Calculated properties

## first reaction intermediate formed when H<sub>2</sub>SO<sub>4</sub> breaks the Mo-O bond of MoO<sub>2</sub>(OH)-OMoO<sub>2</sub>OH (a model cluster for MoO<sub>3</sub>) in water, 3 further explicit waters, etchant at 1 mol/L, its parts already together, a path on which the metal first binds the new group; at this point: with the bond whole and a new group other than water on the metal
ωB97M-V/SMD//B3LYP-D4 results
bond order (Wiberg) of the Mo–O linkage to the departing fragment: 0.74
IAO atomic charge at the Mo centre: 1.87 e
IAO charge on the leaving O: -0.74 e